formula & space group & case & method & mean nearest-neighbour distance [angstrom] & film thickness (nucleus to nucleus) [angstrom] & shortest interatomic distance [angstrom] \\
\hline
Zn$_{3}$S$_{2}$Se & Cmc2$_{1}$, no. 36 & (110) face, 3.8 Å film & HSE06 & 2.277 & 3.400 & 2.255 \\
NiTaGe & Pnma, no. 62 & (100) face, 12.4 Å film & r2SCAN & 2.433 & 12.16 & 2.275 \\